Computed values

Within DFT (r2SCAN), BaAu2(SO4)4 in C2/m is found to have an EFG V_zz (Ba) of -3.05 ×10²¹ V/m², a η_Q(Ba) of 0.22, a magnitude of C_Q(Ba) of 17.4 MHz, a highest-frequency Ba NQR line of 8.77 MHz, an EFG V_zz (S) of -4.80 ×10²¹ V/m² and a η_Q(S) of 0.78.
Within r2SCAN+rVV10 shifted to the HSE06 gap, Rb2NpSe3 in C2/m is found to have a computed absorption onset energy minus bandgap of 0.16 eV, an absorption threshold for vertical transitions at α = 10 μm⁻¹ of 2.81 eV, a direct-transition absorption coefficient α(589 nm) of 0.00 per μm and a η_max of an ideal 0.5 μm thick solar cell (direct transitions only) of 14.4 %.